According to r²SCAN+rVV10, BOF (space group P212121) has a computed lowest direct bandgap of 7.43 eV.
At the HSE06 level, the cesium rubidium oxide CsRbO (space group #62) shows a computed band gap Eg of 3.57 eV.